Computed values

an isolated pair of neutral Ir and Pb atoms, lowest electronic state found | scalar-relativistic r²SCAN | energy of the second-lowest electron configuration found relative to the lowest at r = 1.4 Å: 0.12 eV | energy of the second-lowest electron configuration found relative to the lowest at r = 1.8 Å: 0.16 eV | energy of the second-lowest electron configuration found relative to the lowest at r = 2 Å: 0.62 eV | energy of the second-lowest electron configuration found relative to the lowest at r = 2.2 Å: 0.72 eV | energy of the second-lowest electron configuration found relative to the lowest at r = 2.4 Å: 0.75 eV
Si (space group Fd-3m), Bi on Si's site at the extrinsic stacking fault on (111), 0 charge state, its own carrier present, heavy-doping regime | HSE06 on r²SCAN geometries (VASP) (remark: not checked against measurements; the cell has little or no gap) | E_seg at the site nearest the fault plane, negative for binding: -0.013 eV | minimum segregation energy among sites near the fault, negative if attractive: -0.036 eV
Rh(CH2CCH2) on Si-terminated RhSi(011) in the MnP structure, indexed with b < a < c | optB88-vdW//rev-vdW-DF2 (remark: the same calculation in rev-vdW-DF2 missed its lab check) | E_f [reference phases: Rh(s), CH4(g), H2(g)]: 3.02 eV
beta-Si3N4 (space group P63/m), boron–carbon defect pair (BSi–CN), charge -1, spin 1/2, on the N site with 3 Si at a mean 1.73 Å, about Cs symmetry, nucleus: N with 3 Si at 1.73 to 1.75 Å, 2.95 Å from the atom with the most spin, mean of 2 alike | r²SCAN on HSE06 geometries | quadrupolar coupling constant C_Q for nitrogen-14: -2.25 MHz | Voronoi atomic spin population ρ: 0.012 electrons
glassy InGaZnO4, O atom (bonded to 2 In and 2 Ga; 3.98 Å from the defect) at interstitial H (charge -1; as a hydroxyl; nearest metals Ga at 2.4 Å, Zn at 2.6 Å, In at 2.8 Å, Ga at 3.1 Å and Zn at 3.3 Å) | HSE06 on r²SCAN geometries (remark: such values missed their lab check; a learned potential made the glass; metals trap two of the electrons, and in HSE06 such forms are almost never as stable as charge +1; includes a lasting rearrangement of the glass) | C_Q (e²qQ/h) of ¹⁷O: -1.56 MHz
Ir(111), with a quarter layer of O in fcc hollows (2×2), surface O atom (bonded to Ir, and to C of the adsorbate; 0.8 Å above the adsorbate-free surface's top heavy atom) beside intact adsorbed aniline, coverage 0.98 per nm² | RPBE ΔSCF on r²SCAN+rVV10 geometries (remark: its lab check passed, but had no case like this; a bond of the surface opens) | O 1s binding energy (referenced to the Fermi level, calibrated to one measured line): 529.77 eV
α-cristobalite SiO2(101) with 4.9 single silanols per nm², surface O atom (bonded to Si, and to Hf of the adsorbate; 0.3 Å below the adsorbate-free surface's top heavy atom) beside the adsorbed product of the step O-HfCl3* + N2H4 → O-HfCl2(NHNH2)* + HCl (earlier: HfCl4 binds at O-H and loses Cl as HCl), coverage 0.61 per nm² | HSE06 ΔSCF on r²SCAN+rVV10 geometries (remark: its lab check passed, but had no case like this; the product may have lower forms) | oxygen 1s ionisation energy referred to the adsorbate-free surface's vacuum level after calibration against a single measured line: 536.93 eV | O 1s binding energy shift relative to the substrate peak: -1.02 eV
nitrogen adatom on the (111) surface of molybdenum | rev-vdW-DF2 | net Bader charge of the adsorbate: -1.29 e | work function change upon adsorption at one adsorbate per 1.2 nm²: 0.00 eV | highest harmonic wavenumber of the adsorbate: 499 cm-1
CoSi2(111) without adsorbates, its outer trilayer consisting of one Co plane between two Si planes, C atom (in C4H10Ga; bonded to 3 H and C; one of 2 alike) of reacted GaEt3 (split into C4H10Ga (on Co and Si) and C2H5 (on Si)), at a coverage of 0.91/nm² | PBEsol ΔSCF on r²SCAN+rVV10 geometries (remark: its lab check passed, but had no case like this; other products may be lower) | C 1s binding energy (referenced to the Fermi level, calibrated to one measured line): 284.05 eV
a 3-layer stack of InSe in AbbA BccB CaaC stacking, sites lettered from the bottom, anions in capitals | r²SCAN+rVV10 | lattice constant a (taken from the isolated layer and kept fixed): 4.005 angstrom
bare germanium (001) wafer surface, 2×1 reconstructed, reaction N (adatom) + Ge (top layer) → N (top layer) + Ge (adatom) (an adatom's exchange into the top layer), A = 2.56 nm² per surface cell | RPBE//r²SCAN+rVV10 (remark: not checked against measurements; its electronic state is in doubt) | E_rxn to the product, at the best site located: -0.29 eV
a-SiCN:H with 39 at.% H (modeled as Si36N22C28H54), reaction Si-C + H2S → Si-SH + H-C of one molecule with one Si-C bond, at one 1.92 Å Si–C linkage selected for a low-energy saddle point, target Si bonded to 2 N and 2 C, leaving C to 1 H and 3 Si, with Si–C–X angles of 93°, 102° and 146° | PBE0-D3(BJ) on r²SCAN+rVV10 geometries (remark: the glass is a bond-switching model; a higher saddle may lie on the way) | computed E_g(Γ) at the transition state: 4.28 eV
clean (111) facet of Cu2O, ordered monolayer of the thiol C12H10S (R-SH → RS* + H*, R = biphenyl-4-yl, H* on a surface anion), packing density 4.84 molecules/nm², 3 per supercell | r²SCAN+rVV10 on rev-vdW-DF2 geometries (remark: this kind of calculation missed its lab check; such changes were mostly too negative; a non-stoichiometric surface may be more stable; the molecules pull a cation off the surface, and may etch it) | work function change upon coating (vacuum level shift, no band bending): -1.45 eV
layer of Al adatoms on the Al-terminated (100) surface of NiAl, in-plane cell area 1.0 nm² | r²SCAN+rVV10//rev-vdW-DF2 (remark: not checked against measurements; lies above a mixture of thinner and denser layers in rev-vdW-DF2) | mean energy of formation per adsorbate from Al(s) at 10.0 per nm²: -0.13 eV
gas-phase reaction ReO3(OEt) → ReO3 + OEt | a collision-limit estimate on ωB97M-V//PBE0-D3(BJ) (remark: not checked against measurements) | log10(k∞,max/s⁻¹) at 200 °C: -23.5 | log10(k∞,max/s⁻¹) at 300 °C: -16.0 | log10(k∞,max/s⁻¹) at 400 °C: -10.7
W2C (space group P-31m), Al on C's site, the lowest of the inequivalent sites | PBEsol on r²SCAN geometries (remark: not checked against measurements) | dissolution energy of Al with bulk Al and diamond as reference states: 4.74 eV
layered hexagonal (held flat) AlN with B on 25% of the cation sites, with the dopants filling whole columns along c, stress-free, Al36B12N48 cell | HSE06 on r²SCAN+rVV10 geometries (remark: not checked against measurements) | total energy difference with respect to the wurtzite phase: 474.0 meV per formula unit
amorphous In-Ga-Zn-O (In:Ga:Zn = 3:2:1), O atom (bonded to 2 Ga and 1 Zn; 2.79 Å from the defect) at interstitial H (charge +1; as a hydroxyl; nearest metals Ga at 2.4 Å, In at 2.6 Å, Zn at 2.6 Å, Ga at 2.8 Å and In at 3.1 Å) | DFT (r2SCAN) (remark: such values missed their lab check; a learned potential made the glass) | C_Q (e²qQ/h) of ¹⁷O: 4.25 MHz | η (EFG): 0.26
oxygen vacancy (V_O) close to the interface between amorphous Al2O3 and amorphous InGa3Zn2O8, 1.2 Å into the amorphous Al2O3 from interface 1, total charge 0, reaction: the O vacancy + H2 → 2 H on its cations | RPBE + transition-state theory with a kT/h prefactor (remark: one path at one site in one model; not checked against measurements) | common logarithm of the forward rate coefficient in s⁻¹, with zero-point correction, at 125 °C: 5.7 | common logarithm of the forward rate coefficient in s⁻¹, with zero-point correction, at 400 °C: 8.9
clean C54-TiSi2(001), reaction HfCl4 → HfCl3* + Cl* at a full inhibitor layer of acetylacetone (enol) (bound by Hacac → C5H7O2* + H*; 2.6 per nm²), less one molecule per cell,, 1.57 nm² supercell, gas pressure 10 Pa | transition-state theory on optB88-vdW//r²SCAN+rVV10 (remark: not checked against measurements; from a constrained structure, not a true saddle; the slab has a lower form; with estimated vibrations) | Arrhenius parameter E_a for the rate constant from the adsorbed state at 250 °C: 0.37 eV | log10 k_fwd (k_fwd in s⁻¹, adsorbed reactant) at 250 °C: 9.5 | log10 of the backward rate constant (s⁻¹) at 250 °C: 11.9 | log₁₀ of the forward reaction rate per surface site (s⁻¹) at 250 °C, back reaction ignored: 4.1
Ga-substituted polar orthorhombic ZrO2 with Ga on 12.5% of cation sites and 3.12% of the O sites vacant to compensate it, coherently strained (111) film, +2% biaxial, disorder represented by one Zr28Ga4O62 quasirandom cell, single ferroelectric domain, 1-axis long, 3-axis parallel to the fluorite-referenced polarization | DFT (PBEsol) (remark: not checked against measurements; the polar phase is strongly distorted) | piezoelectric charge constant d33,f of a clamped film, perpendicular to the film plane: 1.93 pm/V
substitutional N at the O site in a-InGaZnO with In:Ga:Zn = 4:2:3, at the oxygen site bound to gallium at 1.89 and 1.92 Å and to indium at 2.29 and 2.30 Å prior to defect formation | DFT (r2SCAN) (remark: a learned potential made the glass; not checked against measurements, and a related check on crystals missed; one site in one model) | V_O filling energy per ½N2 (charge 0 vacant, -1 occupied, ε_F at the CBM, negative if energy is released): -0.35 eV | V_O filling energy per ½N2 (charge +2 vacant, -1 occupied, ε_F at the CBM, negative if energy is released): 0.80 eV
polar orthorhombic (Pca21) HfO2, epitaxially strained to the (001) plane of the polar phase at +1% biaxial strain, in its own lowest-energy orientation | HSE06 on r²SCAN+rVV10 geometries (remark: not checked against measurements) | relative energy with respect to the ferroelectric Pca2_1 film: -2.7 meV per formula unit
hydrogen loss from adsorbed SiHF (SiHF* → SiF* + H*) on the Mo/Si-terminated (110) slab of tetragonal MoSi2 | RPBE//rev-vdW-DF2 (remark: not checked against measurements) | reaction energy with each species adsorbed separately: 0.13 eV
amorphous Al2O3 with 7.2 OH per nm², carrying the product of MoCl5 → MoCl4* + Cl* (with one of the surface's O pulled off it and onto the Mo in the product's settled form, so that the unit has no bond to the surface), H2 adsorbed, 1.11 nm² supercell, gas pressure 10 Pa | transition-state theory on HSE06-D3(BJ)//r²SCAN+rVV10 (remark: not checked against measurements; one patch of a glass that a learned potential made; the precursor's own reaction is doubtful; the slab has a lower form) | lg θ_eq for molecular adsorption at 250 °C, with no reactions considered: -6.8
the reaction Al(Me-amd)* → Al* + Me-amd* on Al-terminated θ-CuAl2(001) precovered with 8.2 N per nm², 1.46 nm² cell, Me-amd: N,N'-dimethylacetamidinate | harmonic transition-state theory on r²SCAN+rVV10//rev-vdW-DF2 (remark: the same calculation in rev-vdW-DF2 missed its lab check on clean surfaces' barriers; the surface itself rearranges; the layer rearranges into a higher form than its reference, and a lower one may exist; an adsorbed atom has sunk below the surface; the saddle has no imaginary mode on a rigid slab; the search may have missed a lower arrangement of the layer; may include a further rebuilding of the surface; the barrier may be too low, as DFT didn't follow the whole path; DFT didn't follow the whole path) | log10 of the reverse rate constant in s⁻¹ at 300 °C, per site at unit coverages: -1.4
interstitial H near the interface of HfO2/SiO2 on Si(110), 1.7 Å into the amorphous HfO2 from interface 3, the second interface of SiO2 with HfO2, bonded to 1 O at charge +1, bonded to 2 Hf at charge -1 | HISS (remark: one site in one model; shallow levels aren't counted) | thermodynamically stable charge state across the entire band gap of Si: 1 e
ordered In0.125Al0.875N (space group Cm), ruthenium-on-aluminum substitution (RuAl), ordered alloy, 4b site with 4 N nearest neighbors at an average distance of 1.90 Å, chemical potentials set to those of the pure elements | hybrid DFT (HSE06) (remark: a hybrid suits this metal reservoir poorly; not checked against measurements) | formation energy (charge -2, Fermi level at VBM): 13.38 eV
first intermediate of Si–O bond scission in Si(OSiH3)F2-OSiH3 (SiO2 cluster model) by HF in water, 1 further explicit water, etchant at 1 mol/L, associative path; at this point: adduct | B3LYP-D4/C-PCM | Si-O bond distance (bond to the leaving group): 1.706 angstrom
the gas-phase ion-pair formation e⁻ + S(OH)(OEt) → S(OH)⁻ + OEt⁺ (rearranged) + e⁻ | PBE0-D3(BJ)//ωB97X-D3(BJ) (remark: not checked against measurements) | thermochemical threshold E_th(0 K): 7.52 eV
(010)-oriented 180° domain boundary in polar orthorhombic ZrO2, space group Pca2_1, with the tetragonal pattern reversed and the polar layers in register, which is locally Pbca, strained across the polar axis by 0% along a and -1.5% along b | HSE06 on r²SCAN+rVV10 geometries (remark: not checked against measurements) | DW energy: -17.5 mJ/m² | barrier to translate the whole wall by one step with each O remaining in its original cation tetrahedron: 453.5 mJ/m²
wurtzite GaN with La on 8.33% of the cation sites, (0001) film at 0% biaxial strain, one quasi-random Ga44La4N48 cell, lowest unconstrained path found for polarization reversal in 48 formula units | r²SCAN+rVV10 | transition-state cell volume normalised by the number of cation sites: 24.57 Å³ | c/a ratio in the transition-state geometry: 1.655 | computed energy gap (at the transition state): 1.81 eV